Calculated properties

Within LAK on r2SCAN geometries, an O atom (bonded to 2 Ga and 1 Zn; 3.79 Å from the defect) at interstitial H (charge -1; as a hydroxyl; nearest metals Ga at 2.3 Å, Ga at 2.4 Å, Ga at 2.6 Å, Zn at 2.7 Å and Ga at 3.1 Å) in amorphous gallium-zinc oxide (5:1 Ga:Zn) (remark: such values missed their lab check; a learned potential made the glass; metals trap two of the electrons) is found to have a quadrupole coupling C_Q of ¹⁷O of 3.26 MHz.
Within LAK on r2SCAN geometries, an O atom (bonded to 4 In; 3.57 Å from the defect) at interstitial H (charge -1; as a hydroxyl; nearest metals Zn at 2.4 Å, In at 2.6 Å, In at 2.9 Å, In at 3.0 Å and In at 3.0 Å) in amorphous indium-zinc oxide (5:1 In:Zn) (remark: such values missed their lab check; a learned potential made the glass; the structure isn't a minimum in HSE06; it may ionize in a larger cell; metals trap two of the electrons, and in HSE06 such forms are almost never as stable as charge +1; includes a lasting rearrangement of the glass) is found to have a quadrupole coupling C_Q of ¹⁷O of -1.76 MHz.
An O atom (bonded to 3 Ga at 1.81 to 2.03 Å) in amorphous gallium-zinc oxide (1:2 Ga:Zn) (defect-free quenched configuration #5) was studied in HSE06 on r2SCAN geometries (remark: such values missed their lab check; a learned potential made the glass; the sign means little, as η is near 1), where its quadrupole coupling C_Q of ¹⁷O equals 4.21 MHz.
An O atom (bonded to 1 In and 2 Ga; to 2 In and 2 Ga without the defect; 2.63 Å from the defect) at interstitial H (charge -1; as a hydroxyl; nearest metals In at 2.6 Å, In at 2.8 Å, In at 2.8 Å, In at 2.8 Å and Ga at 2.8 Å) in amorphous In-Ga oxide (In:Ga = 2:1) was studied in HSE06 on r2SCAN geometries (remark: such values missed their lab check; a learned potential made the glass; metals trap two of the electrons, and in HSE06 such forms are almost never as stable as charge +1; includes a lasting rearrangement of the glass), where its quadrupole coupling C_Q of ¹⁷O equals 5.32 MHz.
Within HSE06 on r2SCAN geometries, an O atom (bonded to 1 In and 3 Zn at 1.93 to 2.48 Å) in amorphous In-Ga-Zn oxide (In:Ga:Zn = 2:1:3) (defect-free, quenched sample 6) (remark: such values missed their lab check; a learned potential made the glass; the sign means little, as η is near 1) is found to have a quadrupole coupling C_Q of ¹⁷O of 2.66 MHz.
An O atom (bonded to 2 In, 1 Ga and 1 Zn at 2.06 to 2.22 Å) in amorphous In-Ga-Zn-O (In:Ga:Zn = 2:3:1) (defect-free quenched configuration #8) was studied in HSE06 on r2SCAN geometries (remark: such values missed their lab check; a learned potential made the glass), where its quadrupole coupling C_Q of ¹⁷O equals -1.96 MHz.
Within LAK on r2SCAN geometries, an O atom (bonded to 1 In and 2 Ga; 3.99 Å from the defect) at an O vacancy holding one H (charge +1; as H on metal; the missing O was bonded to 2 In and 2 Ga; nearest metals Ga at 1.9 Å, In at 2.1 Å, In at 2.3 Å, Ga at 2.5 Å and Ga at 3.7 Å) in amorphous indium-gallium oxide (1:2 In:Ga) (remark: such values missed their lab check; a learned potential made the glass; the structure isn't a minimum in HSE06) is found to have a quadrupole coupling C_Q of ¹⁷O of 5.78 MHz.
Within HSE06 on r2SCAN geometries, an O atom (bonded to 1 In, 1 Ga and 2 Zn; 2.91 Å from the defect) at interstitial H (charge -1; as a hydroxyl; nearest metals Ga at 2.4 Å, Ga at 2.5 Å, In at 2.6 Å, In at 2.7 Å and Zn at 3.2 Å) in amorphous In-Ga-Zn-O (In:Ga:Zn = 3:1:2) (remark: such values missed their lab check; a learned potential made the glass; it may ionize in a larger cell; metals trap two of the electrons, and in HSE06 such forms are almost never as stable as charge +1; the sign means little, as η is near 1) is found to have a quadrupole coupling C_Q of ¹⁷O of 3.51 MHz.
An O atom (bonded to 1 Ga and 2 Zn; 2.60 Å from the defect) at interstitial H (charge -1; as a hydroxyl; nearest metals Ga at 2.4 Å, Ga at 2.7 Å, Ga at 2.7 Å, Zn at 2.7 Å and Zn at 2.7 Å) in amorphous In-Ga-Zn oxide (In:Ga:Zn = 1:3:2) was studied in LAK on r2SCAN geometries (remark: such values missed their lab check; a learned potential made the glass; metals trap two of the electrons, and in HSE06 such forms are almost never as stable as charge +1; includes a lasting rearrangement of the glass), where its quadrupole coupling C_Q of ¹⁷O equals 4.49 MHz.
Within LAK on r2SCAN geometries, an O atom (bonded to 4 In; to 3 In without the defect; 2.79 Å from the defect) at an O vacancy holding two H (charge 0; as two H on metals; the missing O was bonded to 2 Ga and 1 Zn; nearest metals Ga at 1.6 Å, Ga at 2.1 Å, Zn at 2.1 Å, Ga at 3.2 Å and In at 3.5 Å) in amorphous In-Ga-Zn oxide (In:Ga:Zn = 10:1:1) (remark: such values missed their lab check; a learned potential made the glass; includes a lasting rearrangement of the glass) is found to have a quadrupole coupling C_Q of ¹⁷O of 2.27 MHz.
Within r²SCAN, an O atom (bonded to 2 Ga and 1 Zn at 1.84 to 1.99 Å) in amorphous In-Ga-Zn-O (In:Ga:Zn = 1:2:1) (defect-free quenched configuration #7) (remark: such values missed their lab check; a learned potential made the glass) is found to have a quadrupole coupling C_Q of ¹⁷O of 5.61 MHz and a field-gradient asymmetry η of 0.41.
Within r²SCAN, an O atom (bonded to 1 In, 1 Ga and 2 Zn; 3.09 Å from the defect) at an O vacancy (charge +2; the missing O was bonded to 4 Zn; nearest metals Zn at 2.0 Å, Zn at 2.1 Å, Zn at 2.1 Å, Zn at 2.3 Å and Ga at 3.3 Å) in amorphous In-Ga-Zn oxide (In:Ga:Zn = 5:1:6) (remark: such values missed their lab check; a learned potential made the glass; the sign means little, as η is near 1) is found to have a quadrupole coupling C_Q of ¹⁷O of -2.31 MHz and a field-gradient asymmetry η of 0.90.
An O atom (bonded to 1 In and 2 Ga at 1.86 to 2.19 Å) in amorphous In-Ga-Zn oxide (In:Ga:Zn = 1:4:1) (defect-free, quenched sample 3) was studied in r²SCAN (remark: such values missed their lab check; a learned potential made the glass), where its quadrupole coupling C_Q of ¹⁷O equals 3.78 MHz and its field-gradient asymmetry η equals 0.81.
An O atom (bonded to 1 In and 3 Zn; 2.78 Å from the defect) at interstitial H (charge +1; as a hydroxyl; nearest metals Zn at 2.4 Å, Zn at 2.5 Å, Zn at 2.5 Å, In at 2.6 Å and In at 2.7 Å) in amorphous In-Ga-Zn-O (In:Ga:Zn = 5:1:3) was studied in LAK on r2SCAN geometries (remark: such values missed their lab check; a learned potential made the glass; the structure isn't a minimum in HSE06; includes a lasting rearrangement of the glass), where its quadrupole coupling C_Q of ¹⁷O equals -1.97 MHz.
An O atom (bonded to 2 Ga and 1 Zn; 2.55 Å from the defect) at an O vacancy with one H 2.5 Å away (charge -1; as H on metal; the missing O was bonded to 1 Ga and 3 Zn; the metals nearest to the vacant site are Ga at 1.6 Å, Zn at 1.6 Å, Zn at 1.7 Å, Zn at 2.5 Å and Ga at 3.2 Å) in amorphous gallium-zinc oxide (1:5 Ga:Zn) was studied in LAK on r2SCAN geometries (remark: such values missed their lab check; a learned potential made the glass; metals trap two of the electrons, and in HSE06 such forms are almost never as stable as charge +1), where its quadrupole coupling C_Q of ¹⁷O equals 4.96 MHz.
An O atom (bonded to 3 Ga; 2.51 Å from the defect) at interstitial H (charge -1; as H on metal; nearest metals Ga at 1.6 Å, Ga at 1.8 Å, Ga at 2.8 Å, Ga at 2.9 Å and Ga at 3.0 Å) in amorphous Ga2O3 was studied in LAK on r2SCAN geometries (remark: such values missed their lab check; a learned potential made the glass; usually not the lowest form at this charge), where its quadrupole coupling C_Q of ¹⁷O equals 5.62 MHz.
An O atom (bonded to 2 In, 1 Ga and 1 Zn; 3.44 Å from the defect) at interstitial H (charge -1; as H on metal; nearest metals In at 1.8 Å, Ga at 1.9 Å, Ga at 2.3 Å, In at 2.6 Å and Ga at 3.7 Å) in amorphous In-Ga-Zn-O (In:Ga:Zn = 3:2:1) was studied in LAK on r2SCAN geometries (remark: such values missed their lab check; a learned potential made the glass; usually not the lowest form at this charge; includes a lasting rearrangement of the glass; the sign means little, as η is near 1), where its quadrupole coupling C_Q of ¹⁷O equals -3.20 MHz.
Within HSE06 on r2SCAN geometries, an O atom (bonded to 4 In at 2.09 to 2.25 Å) (the higher in coupling of 2 such) in amorphous indium-gallium oxide (3:1 In:Ga) (defect-free quenched configuration #8) (remark: such values missed their lab check; a learned potential made the glass) is found to have a quadrupole coupling C_Q of ¹⁷O of -1.68 MHz.
An O atom (bonded to 1 In and 3 Zn at 1.95 to 2.19 Å) in amorphous indium-zinc oxide (2:1 In:Zn) (defect-free quenched configuration #3) was studied in r²SCAN (remark: such values missed their lab check; a learned potential made the glass), where its quadrupole coupling C_Q of ¹⁷O equals -0.85 MHz and its field-gradient asymmetry η equals 0.81.
Within r²SCAN, an O atom (bonded to 2 In and 1 Zn; 3.96 Å from the defect) at an O vacancy holding one H (charge -1; as H on metal; the missing O was bonded to 2 In, 1 Ga and 1 Zn; nearest metals In at 1.7 Å, Ga at 2.0 Å, In at 2.4 Å, Zn at 2.7 Å and Zn at 3.4 Å) in low-density amorphous InGaZnO4 (4.75 g/cm³) (remark: such values missed their lab check; a learned potential made the glass; it may ionize in a larger cell; metals trap two of the electrons, and in HSE06 such forms are almost never as stable as charge +1) is found to have a quadrupole coupling C_Q of ¹⁷O of 4.80 MHz and a field-gradient asymmetry η of 0.68.
An O atom (bonded to 3 In and 1 Zn; to 2 In and 1 Zn without the defect; 3.75 Å from the defect) at an O vacancy with one H 3.1 Å away (charge -1; as H on metal; the missing O was bonded to 1 Ga and 2 Zn; the metals nearest to the vacant site are Zn at 1.6 Å, Ga at 1.6 Å, Zn at 2.2 Å, Zn at 2.6 Å and In at 3.3 Å) in amorphous In-Ga-Zn-O (In:Ga:Zn = 2:1:1) was studied in HSE06 on r2SCAN geometries (remark: such values missed their lab check; a learned potential made the glass; the structure isn't a minimum in HSE06; it may ionize in a larger cell; metals trap two of the electrons, and in HSE06 such forms are almost never as stable as charge +1), where its quadrupole coupling C_Q of ¹⁷O equals -0.90 MHz.
An O atom (bonded to 3 In and 1 Ga; 3.89 Å from the defect) at interstitial H (charge -1; as a hydroxyl; nearest metals In at 2.3 Å, Zn at 2.3 Å, Zn at 2.6 Å, In at 2.7 Å and In at 2.8 Å) in amorphous In-Ga-Zn-O (In:Ga:Zn = 3:1:1) was studied in LAK on r2SCAN geometries (remark: such values missed their lab check; a learned potential made the glass; it may ionize in a larger cell; metals trap two of the electrons, and in HSE06 such forms are almost never as stable as charge +1), where its quadrupole coupling C_Q of ¹⁷O equals 2.13 MHz.
Within HSE06 on r2SCAN geometries, an O atom (bonded to 1 In and 2 Ga at 1.83 to 2.25 Å) in amorphous In-Ga-Zn-O (In:Ga:Zn = 1:3:6) (defect-free quenched configuration #5) (remark: such values missed their lab check; a learned potential made the glass) is found to have a quadrupole coupling C_Q of ¹⁷O of 5.06 MHz.
Within r²SCAN, an O atom (bonded to 3 In; 3.90 Å from the defect) at an O vacancy holding one H (charge -1; as H on metal; the missing O was bonded to 4 In; nearest metals In at 1.8 Å, In at 2.1 Å, In at 2.5 Å, In at 2.5 Å and Ga at 3.4 Å) in amorphous In-Ga-Zn-O (In:Ga:Zn = 4:1:1) (remark: such values missed their lab check; a learned potential made the glass; it may ionize in a larger cell; metals trap two of the electrons, and in HSE06 such forms are almost never as stable as charge +1) is found to have a quadrupole coupling C_Q of ¹⁷O of 4.69 MHz and a field-gradient asymmetry η of 0.28.
Within LAK on r2SCAN geometries, an O atom (bonded to 1 Ga and 2 Zn; 3.79 Å from the defect) at interstitial H (charge -1; as a hydroxyl; nearest metals Zn at 2.4 Å, Zn at 2.4 Å, Zn at 2.5 Å, Zn at 2.6 Å and Ga at 2.7 Å) in amorphous gallium-zinc oxide (1:1 Ga:Zn) (remark: such values missed their lab check; a learned potential made the glass; metals trap two of the electrons; includes a lasting rearrangement of the glass) is found to have a quadrupole coupling C_Q of ¹⁷O of 4.96 MHz.
An O atom (bonded to 3 In and 1 Zn at 1.99 to 2.34 Å) in amorphous indium-zinc oxide (1:1 In:Zn) (defect-free quenched configuration #5) was studied in r²SCAN (remark: such values missed their lab check; a learned potential made the glass), where its quadrupole coupling C_Q of ¹⁷O equals -2.54 MHz and its field-gradient asymmetry η equals 0.85.
Within r²SCAN, an O atom (bonded to 4 Zn at 1.91 to 2.01 Å) in amorphous indium-zinc oxide (1:3 In:Zn) (defect-free quenched configuration #7) (remark: such values missed their lab check; a learned potential made the glass) is found to have a quadrupole coupling C_Q of ¹⁷O of -2.05 MHz and a field-gradient asymmetry η of 0.15.
An O atom (bonded to 1 In and 3 Zn at 2.01 to 2.21 Å) in amorphous indium-zinc oxide (1:2 In:Zn) (defect-free quenched configuration #4) was studied in HSE06 on r2SCAN geometries (remark: such values missed their lab check; a learned potential made the glass; the sign means little, as η is near 1), where its quadrupole coupling C_Q of ¹⁷O equals -2.90 MHz.
An O atom (bonded to 4 Zn; 2.98 Å from the defect) at an O vacancy with one H 3.8 Å away (charge -1; as H on metal; the missing O was bonded to 1 In, 1 Ga and 2 Zn; the metals nearest to the vacant site are Zn at 1.6 Å, In at 1.6 Å, Zn at 2.1 Å, Zn at 2.4 Å and Ga at 2.9 Å) in amorphous In-Ga-Zn oxide (In:Ga:Zn = 1:1:4) was studied in LAK on r2SCAN geometries (remark: such values missed their lab check; a learned potential made the glass; it may ionize in a larger cell; metals trap two of the electrons, and in HSE06 such forms are almost never as stable as charge +1), where its quadrupole coupling C_Q of ¹⁷O equals -2.38 MHz.
Within LAK on r2SCAN geometries, an O atom (bonded to 1 In and 2 Ga; 2.83 Å from the defect) at an O vacancy (charge 0; the missing O was bonded to 1 In and 2 Ga; nearest metals In at 1.3 Å, Ga at 1.6 Å, In at 3.5 Å, Ga at 3.5 Å and Ga at 3.5 Å) in amorphous indium-gallium oxide (1:1 In:Ga) (remark: such values missed their lab check; a learned potential made the glass; includes a lasting rearrangement of the glass) is found to have a quadrupole coupling C_Q of ¹⁷O of 5.28 MHz.
An O atom (bonded to 2 Ga; to 3 Ga without the defect; 2.95 Å from the defect) at an O vacancy (charge 0; the missing O was bonded to 1 In and 2 Ga; nearest metals Ga at 1.4 Å, In at 1.7 Å, Ga at 2.6 Å, Ga at 3.5 Å and Ga at 3.5 Å) in amorphous indium-gallium oxide (1:5 In:Ga) was studied in r²SCAN (remark: such values missed their lab check; a learned potential made the glass; includes a lasting rearrangement of the glass), where its quadrupole coupling C_Q of ¹⁷O equals -6.21 MHz and its field-gradient asymmetry η equals 0.45.